Calculated properties

Q: What does DD-RSH-CAM give for the Bi(Pb) defect in O6 Pb2 Ti1 Zr1 (space group R3m) (at the 3a Wyckoff position with 9 O nearest neighbours, average distance 2.77 Å) (remark: this charge state isn't settled)?
A: The dNN(Bi–O) at q = +3 is 2.14 Å, the displacement of Bi from the lattice site in charge state +3 is 0.25 Å, the dNN(Bi–O) at q = +1 is 2.14 Å, the displacement of Bi from the lattice site in charge state +1 is 0.30 Å, the dNN(Bi–O) at q = 0 is 2.17 Å and the displacement of Bi from the lattice site in charge state 0 is 0.47 Å.